Simulation summary

At the scalar-relativistic r2SCAN level, a two-atom system of uncharged Be and Mo in free space (lowest electronic state found, spin-unrestricted) (remark: spin-contaminated, so the true ground state's may differ) shows a net number of unpaired electrons at 1.2 Å of 2, a net number of unpaired electrons at 1.6 Å of 4 and a net number of unpaired electrons at 1.8 Å of 4. At the rev-vdW-DF2 level, surface decomposition of MoO<sub>2</sub>Br* to MoO<sub>2</sub>* + Br* on the Si termination of Mo<sub>3</sub>Si(110) (remark: this method missed its lab check) shows a forward barrier E<sub>a</sub>,fwd, referenced to the adsorbed reactant of 0.76 eV.